Compound	Symmetry	Case	Theory	Remark	Result
cubic F$_{2}$Sr	Fm$\bar{3}$m	fluorite lattice, pulled along [111], free to deform laterally and in shear	DFT (r2SCAN)	-	lowest vibrational frequency of a small supercell strained 12.5% in tension (rigid translations removed, imaginary shown as negative) 0.59 THz
bixbyite In$_{2}$O$_{3}$	Ia$\bar{3}$	Y replacing In, +2 charge state, on the C2 indium site	DFT-PBEsol	-	on-site spring constant k$_{min}$ of yttrium in the most compliant direction 15.0 eV/Å²; on-site force constant of Y along the intermediate principal axis 19.3 eV/Å²; largest eigenvalue of the on-site force-constant matrix of Y 23.7 eV/Å²
amorphous InGaZn$_{4}$O$_{7}$ capped with amorphous Al$_{2}$O$_{3}$	-	In on Al's site (charge 0; 2.1 Å into the amorphous Al2O3 from the interface; nearest its centre are In at 0.0 Å, O at 2.0 Å and O at 2.0 Å) in a stack	PBEsol on HSE06 geometries	atoms' shifts narrowly missed their lab check; one small model of the interface	defect-induced initial-state Al 2p core-level shift for one atom 3.0 Å from the defect center -0.07 eV; defect-induced initial-state Zn 2p core-level shift for one atom 3.1 Å from the defect center 0.04 eV; defect-induced initial-state Zn 2p core-level shift for one atom 3.2 Å from the defect center -0.09 eV; defect-induced initial-state Al 2p binding-energy shift for one atom 3.2 Å from the defect center (lower-valued of 2 site types at that distance) -0.13 eV; change in Al 2p binding energy on introducing the defect (initial-state model, single atom, higher in value of 2 kinds of site 3.2 Å from the defect centre) 0.06 eV; defect-induced initial-state O 1s core-level shift for one atom 3.3 Å from the defect center 0.10 eV
a-In–Ga–Zn–O with cation ratio In:Ga:Zn = 2:3:1	-	O atom (bonded to 2 In and 1 Ga at 1.80 to 2.21 Å), non-defective cell, melt-quench realization 6	HSE06 on r²SCAN geometries	such values missed their lab check; a learned potential made the glass	¹⁷O quadrupole coupling constant (C_Q) 5.36 MHz
the reaction Co(CH2CHCH2)(CO)3* → Co(CH2CHCH)(CO)3* + H* on Co/Si-terminated CoSi(100) precovered with 14.1 Si per nm²	-	1.56 nm² cell	rev-vdW-DF2	this method puts whole depositions too far uphill; the surface itself rearranges; an adsorbed state may be short-lived	ΔE$_{r}$ (each adsorbed species calculated separately) -0.68 eV
surface reaction cyclo[CH$_{2}$CH$_{2}$CH$_{2}$CH$_{2}$CH$_{2}$]* -> cyclo[CH$_{2}$CH$_{2}$CH$_{2}$CH$_{2}$CH]* + H* on the (110) face of D0₂₃ ZrAl$_{3}$, Al-terminated	-	-	harmonic transition-state theory on optB88-vdW//rev-vdW-DF2	the same calculation in rev-vdW-DF2 missed its lab check on barriers	log10 of the forward rate constant in s⁻¹ at 200 °C -0.9; log10 of the forward rate constant in s⁻¹ at 300 °C 1.3; log10 of the forward rate constant in s⁻¹ at 400 °C 2.9; log10 of the backward rate constant in site⁻¹ s⁻¹ at 300 °C and unit coverages 2.8; log10 of the reactive sticking coefficient at 300 °C -10.3
C$_{6}$H$_{6}$(ads) on Ir(100)	-	-	optB88-vdW//rev-vdW-DF2	the same calculation in rev-vdW-DF2 missed its lab check	adsorbate binding energy (negative = attractive) -2.90 eV; formation energy with CH$_{4}$(g) and H$_{2}$(g) as reference states 3.37 eV
an extra Y atom in amorphous MoN	-	relaxed from the largest voids, mean over sites	PBEsol on r²SCAN geometries	the same calculation in r2SCAN missed its lab check; a learned potential made the glass; other atoms move most in some hops; the glass settled further at some sites; single hops understate the barrier to diffusion	single-hop diffusion barrier, easiest hop 1.92 eV; saddle-point energy of the lowest-barrier hop relative to bulk Y -0.84 eV
a-In–Ga–Zn–O with cation ratio In:Ga:Zn = 1:4:1	-	Ga atom (bonded to 4 O; 2.84 Å from the defect) at interstitial H (charge -1; as H on metal; nearest metals Ga at 1.6 Å, Zn at 1.8 Å, Ga at 2.8 Å, Ga at 2.9 Å and Ga at 3.0 Å)	LAK on r²SCAN geometries	such values missed their lab check; a learned potential made the glass; usually not the lowest form at this charge	⁷¹Ga quadrupole coupling C_Q (eQV_zz/h) -22.9 MHz
InAl7N8	Cm	Re on In's site, an ordered alloy	DFT (r2SCAN)	the spin is unsure	m$_{loc}$(Re), q = +2, PAW-sphere projection 1.51 Bohr magnetons; m$_{loc}$(Re), q = +1, PAW-sphere projection 0.81 Bohr magnetons
Sr-doped, O-deficient Pca2_1 ZrO$_{2}$ with Sr on 3.12% of cation sites and O vacancies on 1.56% (charge-compensating) plus 1.56% (uncompensated) of the O sites	-	fully relaxed, single Zr$_{31}$SrO$_{62}$ SQS	DFT-PBEsol	not checked against measurements	mean static dielectric constant at fixed strain 27.0; mean electronic dielectric constant 5.67; ε$_{aa}$(0) at fixed strain, a being the long axis 23.0; static relative permittivity ε$_{r}$ along the b axis at constant strain 28.5; static dielectric constant along the polar c axis at fixed strain 29.4
bare Nb(110)	-	ordered monolayer of the phosphonic acid C12H27O3P (R-PO(OH)2 → RPO3H* + ½ H2, R = dodecyl), 5.21 molecules per nm², 2 per cell	r²SCAN+rVV10 on rev-vdW-DF2 geometries	this kind of calculation missed its lab check; such changes were mostly too negative	work function shift relative to the uncoated surface -2.58 eV